DFT results

[DFT-r2SCAN] Au₂La₅ (C2/c), (001) facet, terminated by La over Au: work function φ = 2.95 eV
[DFT-r2SCAN] Mo₅Ta (C2/m), (201̄) facet, terminated by TaMo₂ over 3 Mo: work function φ = 4.59 eV
[DFT-r2SCAN] Co₃YBa₄O₁₂ (C2/m), (110) facet, terminated by Ba over O: work function φ = 3.92 eV
[DFT-r2SCAN] Zr8Sn (I4/mmm), (110) surface, ending in 3 Zr over 3 Zr: work function φ = 3.96 eV
[DFT-r2SCAN] FePd3Pt4 (I4/mmm), (001) surface, ending in 2 Pd over 2 Pt: work function φ = 5.04 eV
[r2SCAN+rVV10] LaBa₂GeSe₅ (Cmc2₁), (010) facet, terminated by Se over Se: work function φ = 4.59 eV
[DFT-r2SCAN] spinel Ni₃S₄, (100) facet, terminated by Ni₂S₄ over Ni: work function φ = 5.62 eV
[DFT-r2SCAN] MAX-phase GaV₂C, (101̄0) facet, terminated by V₂Ga over 2 C: work function φ = 3.98 eV